r2SCAN run on a-InGaZnO4 obtained at a quenching rate of 270 K ps⁻¹, O atom (bonded to 1 In and 2 Ga; 3.42 Å from the defect) at an O vacancy (charge 0; the missing O was bonded to 1 In and 2 Zn; nearest metals Zn at 1.4 Å, In at 1.7 Å, Zn at 1.8 Å, In at 3.2 Å and Zn at 3.5 Å) (remark: such values missed their lab check; a learned potential made the glass; the structure isn't a minimum in HSE06) finished: quadrupole coupling C_Q of ¹⁷O = 4.38 MHz, field-gradient asymmetry η = 0.33